Computed values

compound  symmetry  theory  result
SmCu2Ge2  I4/mmm  r²SCAN  mean Bader effective charge QB of Sm 1.56 e; mean Bader effective charge QB of Cu -0.16 e; mean Bader effective charge QB of Ge -0.62 e
trigonal PbPtNpO₆  P3̄1c  r²SCAN  spacing between the uppermost valence band and the next one of like spin 0.14 eV